Formula	Space group	System	measured	Method	Remark	Result
BeSiP2 (11-20)	R3m	10.8-Å-thick slab	-	r²SCAN+D3(BJ)	-	ionization potential 5.5 eV
Ge4H	-	sheet, with Br for the outermost H	-	revPBE+D3(BJ)	-	work function 5.4 eV
BaCl2	-	(10-10) film, about 14 Å thick	-	r2SCAN	-	ionization potential 7.2 eV
bcc tantalum metal (110)	-	9.3-Å-thick slab	Ta (Im-3m): mean surface energy 2.5 J/m² (solid at melting point)	WC	doubtful: it includes the strain energy of another functional's geometry	surface energy 2.5 J/m²